Task: estimate the DFT-PBEsol result for SbAs₃Te₆ (P2₁/m) (+3.6% biaxial strain in the (001) plane).
Answer: energy relative to the unstrained cell 8.707 meV/atom and mean in-plane stress, positive in tension 1.365 GPa

Task: estimate the DFT (LDA) result for ZnAl2SnN4 (Pm) (-1% biaxial strain in the (001) plane).
Answer: energy relative to the unstrained cell 2.578 meV/atom and mean in-plane stress, positive in tension -3.572 GPa

Q: What does DFT (r2SCAN) give for intermetallic Zr₂IrRu₃ (R3̄m) (+0.75% biaxial strain in the (0001) plane)?
A: The energy relative to the unstrained cell is 2.184 meV/atom and the mean in-plane stress, positive in tension is 2.917 GPa.

Q: What does PET-OMat-S (machine-learned potential) give for Re3Ru (Imm2) (-2.4% uniaxial strain along [001])?
A: The energy relative to the unstrained cell is 11.83 meV/atom and the uniaxial stress, positive in tension is -10.53 GPa.

Q: What does DFT-PBEsol give for the zirconium cobalt nitride Zr₈Co₂N (C2/m) (+2.4% uniaxial strain along [010])?
A: The energy relative to the unstrained cell is 4.723 meV/atom and the uniaxial stress, positive in tension is 3.629 GPa.

Task: estimate the PET-OMat-S (machine-learned potential) result for the yttrium sulfide Y₅S₆ (C2/m) (+1.12% shear strain between [010] and [001]).
Answer: energy relative to the unstrained cell 0.389 meV/atom and shear stress 0.488 GPa

Q: What does DFT (r2SCAN) give for In₃Ga₃P₂As₄ (P3m1) (+2.4% biaxial strain in the (11-20) plane, other dimensions held)?
A: The energy relative to the unstrained cell is 13.25 meV/atom and the mean in-plane stress, positive in tension is 3.529 GPa.

Task: estimate the CHGNet 0.3.0+D3(BJ) (machine-learned potential) result for MgAg2ZrSe4 (I-4) (+3.6% biaxial strain in the (001) plane, other dimensions held).
Answer: energy relative to the unstrained cell 18.71 meV/atom and mean in-plane stress, positive in tension 3.056 GPa